First-principles data

PBEsol run on rhombohedral Cd2PI [R3m, No. 160] (remark: without LO-TO splitting) finished: highest zone-center phonon = 301 cm-1
PBE run on monoclinic HfO2, +5.4% shear deformation between [100] and [010] finished: energy relative to the unstrained cell = 13.89 meV/atom, shear stress = 6.995 GPa
vdW-DF-cx run on Hf2ZrGeSi2N8 [C2], +1% uniaxial strain along [010] (remark: doubtful) finished: hole mass (harmonic mean over directions) = 1.412 m_e
SevenNet-0 (machine-learned potential) run on TiSiO4 [F-43m] finished: shear modulus (Hill average) = 24.45 GPa, Young's modulus (Hill average) = 68.61 GPa, elastic constant C11 = 139.1 GPa, elastic constant C12 = 106.9 GPa, elastic constant C44 = 32.38 GPa, Poisson's ratio (Hill average) = 0.403
PET-OMAD-S (machine-learned potential) run on rhombohedral NbSiC2 [R3m, No. 160] finished: formation energy = 0.11 eV/atom
PBEsol run on monoclinic NiPtCd2Al8 [P2/m, No. 10], +1.5% (001) biaxial strain, out-of-plane dimension fixed finished: density of states within about 0.4 eV of the Fermi level = 0.319 states/eV per atom, energy relative to the unstrained cell = 5.173 meV/atom, mean in-plane stress, positive in tension = 3.023 GPa
PBEsol run on orthorhombic Zr2HfO6 [Immm, No. 71] finished: lattice constant a = 3.572 Å, lattice constant b = 5.052 Å, lattice constant c = 10.71 Å, density = 7.848 g/cm³, mean distance to the nearest neighbour = 2.180 Å
HSE06 run on CuCl, atomically thin sheet finished: theoretical smallest direct gap = 3.301 eV
r²SCAN run on rock-salt YSe [Fm-3m], at 1 GPa finished: density of states within about 0.2 eV of the Fermi level = 0.487 states/eV per atom, mean Fermi velocity = 8.669 10⁵ m/s
GFN1-xTB (tight binding) run on monoclinic In2GaAl3P6 [Cm, No. 8] finished: bulk modulus = 70 GPa
PBE run on monoclinic NiPt3GeSi3 [Pm, No. 6], (010) biaxial strain, ε = -2.4% finished: lattice constant a = 5.414 Å, lattice constant b = 3.692 Å, lattice constant c = 5.861 Å, density = 11.35 g/cm³, mean distance to the nearest neighbour = 2.407 Å, shortest distance from Ni to its first shell of neighbours = 2.367 Å
mBJ run on tetragonal Ru2Ge3 [P-4c2, No. 116], (001) biaxial strain, ε = +0.75% (remark: doubtful: the gap is so narrow that the bands may be inverted) finished: hole mass (harmonic mean over directions) = 0.271 m_e
PBEsol run on orthorhombic GaAlPSb [I212121, No. 24] finished: theoretical band gap = 0.40 eV
PBEsol run on Ta4Ti3C7 [Cm] finished: lattice constant a = 13.51 Å, lattice constant b = 3.107 Å, lattice constant c = 7.596 Å, density = 10.69 g/cm³, mean distance to the nearest neighbour = 2.169 Å, β of the conventional cell = 112.0 °
r²SCAN run on trigonal CaCd2As2 [P-3m1, No. 164], (0001) biaxial strain, ε = -1.5% finished: hole mass (harmonic mean over directions) = 0.146 m_e, energy relative to the unstrained cell = 4.816 meV/atom, mean in-plane stress, positive in tension = -2.051 GPa
PET-MAD-S 1.6+D3(BJ) (machine-learned potential) run on LiSbBr4 [R-3m] finished: lowest optical phonon at the zone centre (negative if imaginary) = -29.81 cm⁻¹
LAK run on cementite (Fe3C) [Pnma] finished: magnetic moment = 1.88 μB/atom [experiment: saturation moment per atom 1.2 μB (cementite, 291 K, average per Fe atom at 18 C)]
revPBE run on tetragonal CsKNO8I [I-4m2, No. 119] (remark: doubtful: the average over energy may be far from the value at the Fermi level itself, and can even change the other way) finished: density of states within about 0.4 eV of the Fermi level = 0.639 states/eV per atom
PBEsol run on tetragonal LiAgCl2 [P4/mmm, No. 123] finished: electron effective mass = 0.33 m_e
r²SCAN run on monoclinic MgCd2ZnTe4 [Pm, No. 6], external pressure of 4.5 GPa finished: volume = 30.3 Å³/atom
PBEsol run on orthorhombic SnGeN2 [Ima2, No. 46] finished: lattice constant a = 5.632 Å, lattice constant b = 7.698 Å, lattice constant c = 5.098 Å, density = 6.591 g/cm³, mean distance to the nearest neighbour = 1.961 Å, shortest distance from Sn to its first shell of neighbours = 2.249 Å
PET-OMat-S (machine-learned potential) run on trigonal In2AlP2As [P3m1, No. 156], external pressure of 6 GPa finished: volume = 23.4 Å³/atom
PBEsol run on rhombohedral Zn5S3Se2 [R3m, No. 160] finished: formation energy = -0.75 eV/atom
PET-OMat-S (machine-learned potential) run on hexagonal LiVNCl [P-6m2, No. 187] (remark: without LO-TO splitting) finished: highest zone-center phonon = 599 cm-1
PBEsol run on MnCoNiGe [F-43m], on the lattice of MnRhNiGe finished: mean distance to the nearest neighbour = 2.551 Å, mean distance from the Co site to its 8 nearest neighbours = 2.551 Å
PBE run on trigonal Sn3SiGe4 [P3m1, No. 156], (11-20) biaxial strain, ε = -1.5% finished: lowest optical phonon at the zone centre (negative if imaginary) = 28.46 cm⁻¹
PBE run on tetragonal ScInN2 [P4/mmm, No. 123], -0.75% uniaxial deformation along [001] (remark: without LO-TO splitting) finished: highest zone-center phonon = 505 cm-1
LDA run on ScAlSi2O7 [C2] finished: electron effective mass = 1.54 m_e
PET-OMAD-S (machine-learned potential) run on tetragonal WCrO6 [P4cc, No. 103] finished: volume = 12.7 Å³/atom
PBE run on orthorhombic La2YCr2Pb7 [Cmmm, No. 65] finished: volume = 28.8 Å³/atom
PBE run on rhombohedral AlH3 [R-3c, No. 167] finished: lattice constant c = 11.83 Å, density = 1.457 g/cm³, mean distance to the nearest neighbour = 1.723 Å, shortest distance from Al to its first shell of neighbours = 1.723 Å, longest distance from Al to its first shell of neighbours = 1.723 Å [experiment: a = 4.449, c = 11.804 Å (α), density 1.477 g/cm³ (α)]
PBEsol run on ZrTi6N7 [C2/m], -1.5% biaxial strain in the (001) plane finished: lattice constant a = 9.839 Å, lattice constant b = 2.971 Å, lattice constant c = 9.125 Å, density = 5.957 g/cm³, mean distance to the nearest neighbour = 2.082 Å, shortest distance from Zr to its first shell of neighbours = 2.183 Å